Calculations on a pair made of hafnium incorporated on the lanthanum sublattice and hafnium incorporated on the lanthanum sublattice in hexagonal La₂O₃ (charge +1, spin 1/2, about C1 symmetry, nucleus: La with 7 O at 2.38 to 2.73 Å, 3.99 Å from the atom with the most spin) with r²SCAN on HSE06 geometries (remark: this charge is never the stable one; the isotropic part lacks core polarization) yield an isotropic ¹³⁹La hyperfine coupling a of 21.4 MHz and an axial ¹³⁹La hyperfine coupling b (A∥ = a + 2b) of -0.47 MHz.